ferroelectric orthorhombic HfO2, Zr atom occupying a Hf lattice site next to a Zr atom occupying a Hf lattice site (ZrHf–ZrHf), charge -1, spin 1/2, about C1 symmetry, nucleus: O with 1 Hf at 2.03 Å and 2 Zr at 2.08 to 2.12 Å, 2.12 Å from the atom with the most spin; r²SCAN on HSE06 geometries (remark: the electron may be partly the host's own); ¹⁷O quadrupolar coupling constant CQ 1.27 MHz; net unpaired spin inside the atomic Voronoi polyhedron 0.033 electrons
*Al(CH3CH(CH2)CH3)3Cl → *Al(CH3CH(CH2)CH3)2Cl + *CH3CH(CH2)CH3 on Ni2Al3(10-11) (Al-terminated); harmonic transition-state theory on r²SCAN+rVV10//rev-vdW-DF2 (remark: the same calculation in rev-vdW-DF2 missed its lab check on barriers; an earlier saddle may be higher); log₁₀ of the forward rate constant kf (s⁻¹) at 200 °C 7.3; log₁₀ of the forward rate constant kf (s⁻¹) at 300 °C 8.3; log₁₀ of the forward rate constant kf (s⁻¹) at 400 °C 9.1; lg(k_rev/s⁻¹) at 300 °C, site-normalised, unit coverages -0.3
amorphous In-Ga-Zn-O (In:Ga:Zn = 2:1:2), O atom (bonded to 2 In and 1 Zn; 3.11 Å from the defect) at interstitial H (charge -1; as H on metal; nearest metals Zn at 1.6 Å, Ga at 2.9 Å, In at 3.0 Å, Zn at 3.0 Å and In at 3.5 Å); HSE06 on r²SCAN geometries (remark: such values missed their lab check; a learned potential made the glass; usually not the lowest form at this charge); electric quadrupole coupling constant C_Q of the O-17 nucleus 6.38 MHz
single Hf adatom at an A step (with a square microfacet) of Rh(111); GGA-PBEsol (remark: the same calculation in r2SCAN+rVV10 missed its lab check on metal adatoms); E_ads(step foot) relative to the gas-phase atom (negative = exothermic) -9.415 eV